Simulation summary

Task: estimate the r²SCAN result for F-43m SiGe containing 8.7×10²⁰ cm⁻³ of In_Ge defects (3.7% of Ge sites) (neutral dopants arranged periodically in an ordered alloy, fixed undoped r2SCAN cell, without spin-orbit interaction) (remark: not checked against measurements).
Answer: Fermi level penetration into the valence band (rigid bands of the pure host, same hole density) 0.328 eV and rigid-band density of states at the Fermi level of the undoped host at the same hole concentration 4.3e+21 per eV per cm³

Q: What does TASK on r2SCAN geometries give for Fd-3m Ge_(1−x)B_x with x = 1.85% (8.1×10²⁰ substitutional B atoms per cm³) (periodic charge-neutral doping, pristine r2SCAN lattice constants, SOC not included, using the L-valley conduction band edge) (remark: not checked against measurements)?
A: The Fermi level penetration into the valence band (rigid bands of the pure host, same hole density) is 0.401 eV and the rigid-band density of states at the Fermi level of the undoped host at the same hole concentration is 3.4e+21 per eV per cm³.

Task: estimate the TASK on r2SCAN geometries result for crystalline InP (F-43m) containing 6.25 Ge_P impurities per hundred P sites (1.2×10²¹ cm⁻³) (non-SOC calculation, ordered array of charge-neutral dopants, undoped r2SCAN+rVV10 cell parameters) (remark: not checked against measurements).
Answer: E_VBM − E_F of the pure host at equal hole concentration with a homogeneous compensating background charge 0.283 eV

Q: What does TASK on r2SCAN geometries give for F-43m InAs containing 6.6×10²⁰ cm⁻³ of Zn_In defects (3.7% of In sites) (non-SOC calculation, ordered array of charge-neutral dopants, undoped r2SCAN+rVV10 cell parameters) (remark: not checked against measurements)?
A: The E_VBM − E_F of the pure host at equal hole concentration with a homogeneous compensating background charge is 0.209 eV.

Task: estimate the r²SCAN result for F-43m SiGe containing 2.2×10²⁰ cm⁻³ of B_Ge defects (0.926% of Ge sites) (neutral dopants arranged periodically in an ordered alloy, fixed undoped r2SCAN cell, without spin-orbit interaction) (remark: not checked against measurements).
Answer: E_VBM − E_F of the pure host at equal hole concentration with a homogeneous compensating background charge 0.137 eV

Q: What does LAK on r2SCAN geometries give for F-43m InAs containing 5.6×10²⁰ cm⁻³ of Ge_As defects (3.12% of As sites) (non-SOC calculation, ordered array of charge-neutral dopants, undoped r2SCAN+rVV10 cell parameters) (remark: not checked against measurements)?
A: The height of the valence-band maximum (VBM) above the Fermi energy is 0.159 eV and the E_CBM − E_F is 0.705 eV.

Task: estimate the LAK on r2SCAN+rVV10 geometries result for 2H-MoS2 (P63/mmc) with 6.25% of the S atoms replaced by As (2.3×10²¹ cm⁻³) (layered bulk, neutral dopants in a periodic supercell, undoped r2SCAN+rVV10 lattice parameters, without SOC) (remark: not checked against measurements).
Answer: Fermi level penetration into the valence band (rigid bands of the pure host, same hole density) 0.719 eV and rigid-band density of states at the Fermi level of the undoped host at the same hole concentration 8e+21 per eV per cm³

Q: What does TASK on r2SCAN geometries give for Fd-3m Si_(1−x)In_x with x = 1.85% (9.2×10²⁰ substitutional In atoms per cm³) (neutral dopants arranged periodically, fixed undoped r2SCAN cell, without spin-orbit interaction) (remark: not checked against measurements)?
A: The E_VBM − E_F of the pure host at equal hole concentration with a homogeneous compensating background charge is 0.323 eV.

Task: estimate the LAK on r2SCAN geometries result for SiGe (F-43m) with Tl on 6.25% of the Si sites (1.5×10²¹ cm⁻³) (ordered alloy, periodic array of neutral dopants, at the undoped r2SCAN lattice, no spin-orbit coupling) (remark: not checked against measurements).
Answer: height of the valence-band maximum (VBM) above the Fermi energy 0.375 eV and E_CBM − E_F 1.215 eV

Task: estimate the LAK on r2SCAN geometries result for F-43m SiGe containing 3.7×10²⁰ cm⁻³ of In_Si defects (1.56% of Si sites) (neutral dopants arranged periodically in an ordered alloy, fixed undoped r2SCAN cell, without spin-orbit interaction) (remark: not checked against measurements).
Answer: E_VBM − E_F of the pure host at equal hole concentration with a homogeneous compensating background charge 0.187 eV

Q: What does TASK on r2SCAN geometries give for 4H-SiC (P63mc) with Al on 2.08% of the Si sites (1.0×10²¹ cm⁻³) (periodic array of neutral dopants, site beside 4 C (hexagonal), at the undoped r2SCAN lattice, site symmetry 3m, no spin-orbit coupling) (remark: not checked against measurements; another form is close in energy, and other methods may prefer it)?
A: The height of the valence-band maximum (VBM) above the Fermi energy is 0.151 eV and the E_CBM − E_F is 3.101 eV.

Task: estimate the r²SCAN result for Si (Fd-3m) with Tl on 3.12% of the Si sites (1.5×10²¹ cm⁻³) (periodic array of neutral dopants, at the undoped r2SCAN lattice, no spin-orbit coupling) (remark: not checked against measurements).
Answer: E_VBM − E_F of the pure host at equal hole concentration with a homogeneous compensating background charge 0.394 eV

Q: What does LAK on r2SCAN+rVV10 geometries give for 2H-MoSe2 (P63/mmc) with As on 6.25% of the Se sites (2.0×10²¹ cm⁻³) (bulk layered crystal, periodic array of neutral dopants, at the undoped r2SCAN+rVV10 lattice, no spin-orbit coupling) (remark: not checked against measurements; the sampled k-points may miss some valleys)?
A: The E_VBM − E_F of the pure host at equal hole concentration with a homogeneous compensating background charge is 0.471 eV.

Q: What does r2SCAN on r2SCAN+rVV10 geometries give for WS2 (2H polytype, P63/mmc) containing 3.7×10²⁰ V atoms per cm³ on 2% of its W lattice sites (layered bulk, neutral dopants in a periodic supercell, undoped r2SCAN+rVV10 lattice parameters, without SOC) (remark: not checked against measurements)?
A: The Fermi level penetration into the valence band (rigid bands of the pure host, same hole density) is 0.268 eV and the rigid-band density of states at the Fermi level of the undoped host at the same hole concentration is 2.1e+21 per eV per cm³.

Task: estimate the LAK on r2SCAN+rVV10 geometries result for 2H-WS2 (P63/mmc) with V on 12.5% of the W sites (2.3×10²¹ cm⁻³) (bulk layered crystal, periodic array of neutral dopants, at the undoped r2SCAN+rVV10 lattice, no spin-orbit coupling) (remark: not checked against measurements).
Answer: E_VBM − E_F of the pure host at equal hole concentration with a homogeneous compensating background charge 0.765 eV

Task: estimate the TASK on r2SCAN geometries result for the 3C polytype of SiC (F-43m) with aluminum substituting for 6.25% of the silicon at a dopant density of 3.0×10²¹ cm⁻³ (neutral dopants arranged periodically, fixed undoped r2SCAN cell, without spin-orbit interaction) (remark: not checked against measurements).
Answer: E_VBM − E_F of the pure host at equal hole concentration with a homogeneous compensating background charge 0.273 eV